According to r2SCAN, a substitutional gold impurity at the iridium site in PtIrMo6 [Pm-3] (1/4 substitution) has a DOS near EF (about ±0.4 eV) of 0.987 states/eV per atom.

According to PBEsol, the (100) surface of KScRu2O6 [Imm2] (5.6 Å film) has a net magnetization of 0.00 μ_B/atom.